Simulation summary

| formula | system | theory | remark | defect bond length d_Al-N from a single-k-point calculation in the 64-site supercell [Å] |
|---|---|---|---|---|
| TeZn | Al–N complex (Al_Zn–N_Te), q = 0, C3v | PBEsol at r2SCAN's lattice | further local modes may be missing | 1.888 |